DFT results

Q: What does HISS give for an O vacancy near the interface of monoclinic ZrO2 with its (001) face on amorphous SiO2 (1.5 Å into the monoclinic ZrO2 from interface 1, at a site bonded to 3 Zr) (remark: one site in one model; the same calculation in HSE06 missed its lab check)?
A: The ε(+1/0) − E_VBM (monoclinic ZrO2) is 4.63 eV and the ε(0/-1) − E_VBM (monoclinic ZrO2) is 5.51 eV.